Simulation summary

## NiPt2Fe (I4/mmm)
TM results
density of states within about 0.2 eV of the Fermi energy: 0.901 states/eV per atom
Fermi velocity averaged over the Fermi surface: 3.256 10⁵ m/s
spin polarization ratio near the Fermi energy: -50.56 %
largest atomic spin magnetic moment: 3.087 μB

## VPt2Se6 (P-3m1)
r²SCAN+D3(BJ) results
magnetization M: 0.14 μB/atom